Simulation summary

When Ti6Rh5Pt (space group Immm) is calculated with r²SCAN, the electric field gradient (EFG) Vzz at platinum nuclei is 7.03 ×10²¹ V/m² and the EFG asymmetry parameter η at the Pt site is 0.02. We ran r²SCAN on hexagonal YbIr₃B₂ (space group P6/mmm, no. 191) and found that its electric field gradient (EFG) Vzz at iridium nuclei is -4.95 ×10²¹ V/m², its EFG asymmetry parameter η at the Ir site is 0.83, its magnitude of e²qQ/h at the Ir site is 97.7 MHz, its maximum iridium nuclear quadrupole resonance (NQR) frequency is 54.1 MHz and its electric field gradient (EFG) Vzz at boron nuclei is 0.13 ×10²¹ V/m². When hexagonal MgIr₃B₂ (space group P6/mmm, no. 191) is calculated with r²SCAN, the electric field gradient (EFG) Vzz at iridium nuclei is 12.6 ×10²¹ V/m² and the EFG asymmetry parameter η at the Ir site is 0.39. We ran r²SCAN on DyPtGe (space group Pnma) and found that its electric field gradient (EFG) Vzz at platinum nuclei is 15.0 ×10²¹ V/m² and its EFG asymmetry parameter η at the Pt site is 0.27. We ran r²SCAN on hexagonal Ti₃Ni₂IrAl₃ (space group P6̄2m, no. 189) and found that its electric field gradient (EFG) Vzz at iridium nuclei is 27.5 ×10²¹ V/m², its EFG asymmetry parameter η at the Ir site is 0.00, its magnitude of e²qQ/h at the Ir site is 543 MHz and its maximum iridium nuclear quadrupole resonance (NQR) frequency is 272 MHz. We ran r²SCAN on tetragonal MoFePt₂ (space group I4/mmm, no. 139) and found that its electric field gradient (EFG) Vzz at molybdenum nuclei is -0.69 ×10²¹ V/m², its magnitude of e²qQ/h at the Mo site is 0.369 MHz and its maximum molybdenum nuclear quadrupole resonance (NQR) frequency is 0.111 MHz. We ran r²SCAN on tetragonal Er₂Au₂Sn (space group P4₂/mnm, no. 136) and found that its electric field gradient (EFG) Vzz at gold nuclei is -9.17 ×10²¹ V/m², its EFG asymmetry parameter η at the Au site is 0.74, its magnitude of e²qQ/h at the Au site is 121 MHz and its maximum gold nuclear quadrupole resonance (NQR) frequency is 65.9 MHz. We ran r²SCAN on orthorhombic CaIrGe₂ (space group Cmcm, no. 63) and found that its electric field gradient (EFG) Vzz at iridium nuclei is 10.0 ×10²¹ V/m² and its EFG asymmetry parameter η at the Ir site is 0.82.